First-principles data

compound & system & functional & remark & net unpaired spin on all lanthanum atoms combined [electrons] & net unpaired spin on all oxygen atoms combined [electrons] \\
\hline
hexagonal lanthanum oxide & O interstitial, defect charge +1, electron spin 1/2, point symmetry close to Ci & r²SCAN on HSE06 geometries & this charge is never the stable one & 0.01 & 0.99 \\